Simulation summary

Task: estimate the scalar-relativistic r2SCAN result for an isolated neutral Ca–Xe atom pair (different orbitals for different spins, lowest state found).
Answer: net number of unpaired spins (3.75 Å apart) 0.00, net number of unpaired spins (4 Å apart) 0.00 and net number of unpaired spins (4.4 Å apart) 0.00

Q: What does scalar-relativistic r2SCAN give for an isolated pair of neutral Br and In atoms (lowest electronic state found, spin-unrestricted) (remark: spin-contaminated, so the true ground state's may differ)?
A: The net number of unpaired spins (0.5 Å apart) is 2.

Q: What does scalar-relativistic ωB97M-V give for an isolated neutral Ne–Hf atom pair (different orbitals for different spins, lowest state found) (remark: unlike r2SCAN's)?
A: The net number of unpaired spins (1.5 Å apart) is 2 and the net number of unpaired spins (1.6 Å apart) is 2.

Task: estimate the scalar-relativistic Hartree-Fock result for an isolated neutral O–S atom pair (different orbitals for different spins, lowest state found) (remark: unlike r2SCAN's).
Answer: net number of unpaired spins (0.125 Å apart) 2 and net number of unpaired spins (0.15 Å apart) 2

Q: What does scalar-relativistic r2SCAN give for an isolated neutral Hg–Pb atom pair (different orbitals for different spins, lowest state found)?
A: The net number of unpaired spins (1.8 Å apart) is 2, the net number of unpaired spins (2 Å apart) is 2, the net number of unpaired spins (2.2 Å apart) is 2, the net number of unpaired spins (2.4 Å apart) is 2, the net number of unpaired spins (2.6 Å apart) is 2 and the net number of unpaired spins (2.8 Å apart) is 2.

Q: What does scalar-relativistic r2SCAN give for an isolated neutral S–Re atom pair (different orbitals for different spins, lowest state found)?
A: The net number of unpaired spins (0.6 Å apart) is 3, the net number of unpaired spins (0.7 Å apart) is 3, the net number of unpaired spins (0.8 Å apart) is 3, the net number of unpaired spins (0.9 Å apart) is 1, the net number of unpaired spins (1 Å apart) is 1 and the net number of unpaired spins (1.1 Å apart) is 1.

Task: estimate the scalar-relativistic r2SCAN result for an isolated pair of neutral Te and Hf atoms (lowest electronic state found, spin-unrestricted).
Answer: net number of unpaired spins (0.45 Å apart) 2, net number of unpaired spins (0.6 Å apart) 0.00, net number of unpaired spins (0.7 Å apart) 0.00, net number of unpaired spins (0.8 Å apart) 0.00, net number of unpaired spins (0.9 Å apart) 0.00 and net number of unpaired spins (1 Å apart) 0.00

Task: estimate the scalar-relativistic PBE0 result for an isolated neutral Cu–Cs atom pair (different orbitals for different spins, lowest state found) (remark: unlike r2SCAN's).
Answer: net number of unpaired spins (0.6 Å apart) 2

Task: estimate the scalar-relativistic Hartree-Fock result for an isolated pair of neutral Cr and Ga atoms (lowest electronic state found, spin-unrestricted) (remark: unlike r2SCAN's).
Answer: net number of unpaired spins (2 Å apart) 7, net number of unpaired spins (2.2 Å apart) 7 and net number of unpaired spins (2.4 Å apart) 7

Q: What does scalar-relativistic Hartree-Fock give for an isolated neutral He–Sr atom pair (different orbitals for different spins, lowest state found) (remark: unlike r2SCAN's)?
A: The net number of unpaired spins (0.125 Å apart) is 0.00, the net number of unpaired spins (0.4 Å apart) is 0.00, the net number of unpaired spins (0.45 Å apart) is 0.00 and the net number of unpaired spins (0.5 Å apart) is 0.00.

Task: estimate the scalar-relativistic r2SCAN result for an isolated neutral Ca–Cs atom pair (different orbitals for different spins, lowest state found).
Answer: net number of unpaired spins (2.2 Å apart) 1, net number of unpaired spins (2.4 Å apart) 1, net number of unpaired spins (2.6 Å apart) 1, net number of unpaired spins (2.8 Å apart) 1, net number of unpaired spins (3 Å apart) 1 and net number of unpaired spins (3.25 Å apart) 1

Q: What does scalar-relativistic r2SCAN give for an isolated neutral Ag–Cd atom pair (different orbitals for different spins, lowest state found)?
A: The net number of unpaired spins (1.4 Å apart) is 1, the net number of unpaired spins (1.5 Å apart) is 1, the net number of unpaired spins (1.6 Å apart) is 1, the net number of unpaired spins (1.8 Å apart) is 1, the net number of unpaired spins (2 Å apart) is 1 and the net number of unpaired spins (2.2 Å apart) is 1.

Q: What does scalar-relativistic LDA give for an isolated pair of neutral Br and La atoms (lowest electronic state found, spin-unrestricted) (remark: unlike r2SCAN's)?
A: The net number of unpaired spins (2.2 Å apart) is 0.00 and the net number of unpaired spins (2.4 Å apart) is 0.00.

Task: estimate the scalar-relativistic r2SCAN result for the isolated neutral Pt–Pt diatomic system (different orbitals for different spins, lowest state found).
Answer: net number of unpaired spins (1.2 Å apart) 2, net number of unpaired spins (1.3 Å apart) 2, net number of unpaired spins (1.4 Å apart) 2, net number of unpaired spins (1.5 Å apart) 2, net number of unpaired spins (1.6 Å apart) 2 and net number of unpaired spins (1.8 Å apart) 2

Task: estimate the scalar-relativistic Hartree-Fock result for an isolated pair of neutral Si and Ta atoms (lowest electronic state found, spin-unrestricted) (remark: unlike r2SCAN's).
Answer: net number of unpaired spins (0.5 Å apart) 3, net number of unpaired spins (2 Å apart) 3 and net number of unpaired spins (2.2 Å apart) 5

Q: What does scalar-relativistic r2SCAN give for an isolated neutral Ne–Au atom pair (different orbitals for different spins, lowest state found)?
A: The net number of unpaired spins (2 Å apart) is 1, the net number of unpaired spins (2.2 Å apart) is 1, the net number of unpaired spins (2.4 Å apart) is 1, the net number of unpaired spins (2.6 Å apart) is 1 and the net number of unpaired spins (2.8 Å apart) is 1.